Simulation summary

[hybrid DFT (HSE06)] MgNi2In4 [R-3m] (remark: doubtful: it includes the strain energy of another functional's geometry): E_form = -0.1 eV atom⁻¹